Computed values

r²SCAN+rVV10 predicts that a hexagonal WC(10-11)/cubic Yb(100) junction has a work of separation of 3.00 J m⁻² and a minimum distance across the interface d_min of 2.50 Å.
r²SCAN+rVV10 gives a NaCl-type InTe(100)/cubic KCl(100) junction (remark: this method failed a lab check: work of separation) a work of separation of 0.308 J m⁻².
r²SCAN+rVV10 gives P63mc CdSe(0001)B on R-3m SnSb2Te4(0001), fit 2 a work of separation of 0.429 J m⁻², a minimum distance across the interface d_min of 3.10 Å and an interfacial dipole of 0.543 eV.
r²SCAN+rVV10 predicts that a cubic NbC(100)/tetragonal Pt2Si(112) junction has a work of separation of 1.94 J m⁻², a minimum distance across the interface d_min of 2.01 Å and a work function of NbC minus that of Pt2Si of -1.64 eV.
r²SCAN+rVV10 gives a trigonal PtS2(0001)/InSe(0001) [P63/mmc] junction a work of separation of 0.240 J m⁻², a minimum distance across the interface d_min of 3.43 Å and an interfacial dipole of 0.0665 eV.
r²SCAN+rVV10 predicts that a chalcopyrite AgGaTe2(101)/cubic CdTe(110) junction has a work of separation of 0.256 J m⁻², a minimum distance across the interface d_min of 2.72 Å and an interfacial dipole of -0.0202 eV.
r²SCAN+rVV10 predicts that a hexagonal BeO(10-10)/trigonal Mg3Sb2(10-11) junction has a work of separation of 0.787 J m⁻², a minimum distance across the interface d_min of 2.06 Å and an interfacial dipole of -0.155 eV.
r²SCAN+rVV10 predicts that Cc Cu2SiS3(010) on Pnma GeS(001) has a work of separation of 0.433 J m⁻², a minimum distance across the interface d_min of 2.19 Å and an interfacial dipole of 0.245 eV.